DFT results

[r2SCAN+rVV10] ordered GeSe0.5S0.5 (P-1): heat of formation = -0.2 eV per atom
[r²SCAN] Ga2SrTe4 (Cccm): heat of formation = -0.9 eV per atom
[r2SCAN+U] CoLaTeO6 (P-31c): heat of formation = -2.1 eV per atom
[r²SCAN] PdSr (Pm-3m): heat of formation = -0.5 eV per atom
[r²SCAN] Cu3Ni (Cmmm): heat of formation = 0.1 eV per atom
[r²SCAN] Mn7Ti5 (P-3m1): heat of formation = -0.1 eV per atom
[r²SCAN] copper(I) tetrabromoaluminate (CuAlBr4) (P-42c): heat of formation = -1.0 eV per atom
[r²SCAN] Fe2Co3Ga (P-3m1): heat of formation = -0.3 eV per atom
[HSE06] Ca2ZnSe2S (Cmc21): heat of formation = -1.7 eV per atom
[r²SCAN] Ti4PN3 (P63/mmc): heat of formation = -1.7 eV per atom
[HSE06] CuTmO2 (R-3m): heat of formation = -2.6 eV per atom
[r²SCAN] Hf7B4C4 (Immm): heat of formation = -1.0 eV per atom
[HSE06] HgCa3O4 (Pmmn): heat of formation = -2.2 eV per atom
[r²SCAN] In2CaP2 (P63/mmc): heat of formation = -0.8 eV per atom
[HSE06] InMg2CuSe4 (Pmn21): heat of formation = -1.0 eV per atom
[r²SCAN] MoYN2 (P-1): heat of formation = -1.2 eV per atom
[HSE06] CuCd2GaS4 (I-4): heat of formation = -0.7 eV per atom
[r2SCAN+rVV10] AgIn2AsTe2 (Cc): heat of formation = -0.3 eV per atom
[r²SCAN] Ta2BN (Cmcm): heat of formation = -1.0 eV per atom
[r2SCAN+rVV10] rock-salt SnSb (Fm-3m): heat of formation = 0.0 eV per atom
[HSE06] NbO(PO4) (P4/nmm): heat of formation = -2.6 eV per atom
[HSE06] In4Bi2Se9 (P-3c1): heat of formation = -0.5 eV per atom
[r²SCAN] V2MnO5 (Cmcm): heat of formation = -2.5 eV per atom
[r²SCAN] ordered Ge0.25Si0.75O2 (P3221): heat of formation = -2.7 eV per atom
[r²SCAN] GaInCu2S4 (I-4): heat of formation = -0.7 eV per atom
[r2SCAN+U] K2NaCuF6 (Fm-3m): heat of formation = -2.6 eV per atom
[r²SCAN] Ca2NiSi (R3m): heat of formation = -0.5 eV per atom
[r2SCAN+U] Li2Cr3SbO8 (P63mc): heat of formation = -2.3 eV per atom
[r²SCAN] Ba2TaO4 (I4/mmm): heat of formation = -3.0 eV per atom
[r²SCAN] Pd3Bi2S2 (I213): heat of formation = -0.4 eV per atom
[r2SCAN+rVV10] Sn3WP6O24 (R3): heat of formation = -2.3 eV per atom
[rev-vdW-DF2] La2C (P4/mmm), spin-paired calculation: heat of formation = 0.0 eV per atom